At the PBEsol ΔSCF on r2SCAN geometries level, Se on Si's site next to Te on Si's site in diamond cubic Si (Fd-3m) (charge 0, atom: Se with 3 Si at 2.43 Å, part of the defect) (remark: such values missed their lab check, which had only other elements; one k-point can split like atoms by about 0.3 eV; less sure, as charge may have moved towards the hole) shows a Se 3d binding energy minus that of selenium substituting for silicon in charge state 0 of -0.78 eV. At the r2SCAN ΔSCF level, the (Se_S–H_i) defect complex in 2H-moly disulfide (P63/mmc, hexagonal) (2H polytype, at the measured lattice, charge -1, atom: Se with 3 Mo at 2.52 to 2.53 Å and 7 S at 3.18 to 3.24 Å, part of the defect) (remark: such values missed their lab check, which had only other elements) shows a Se 3d binding energy minus that of selenium substituting for sulfur in charge state 0 of -0.16 eV, an initial-state contribution to the Se 3d core-level shift relative to substitutional Se on the S site in charge state 0 of -0.13 eV and a final-state contribution to the Se 3d core-level shift relative to Se on the S site in charge state 0 of -0.03 eV. According to HSE06 ΔSCF on HSE06+D3(BJ) geometries, a Se atom (bonded to 3 W at 2.49 to 2.51 Å; 3.5 Å from the defect's centre; 1.4 Å into the monolayer WSe2 from the other interface) at a Se vacancy (charge -2; 1.6 Å into the monolayer WSe2 from the interface) in a stack of a-HfO2 on monolayer WSe2 (remark: atoms' shifts narrowly missed their lab check; one small model of the interface) has a defect-induced shift in the Se 3d binding energy of the same atom of -0.92 eV. According to HSE06 ΔSCF on r2SCAN geometries, the (Al_Zn–In_Zn) defect complex in sphalerite zinc monoselenide (charge 0, atom: Se with 2 Zn at 2.42 Å, 1 Al at 2.45 Å and 1 In at 2.83 Å, 2.4 Å from the defect) (remark: such values missed their lab check, which had only other elements) has a Se 3d binding energy shift with respect to the pristine bulk of -0.52 eV.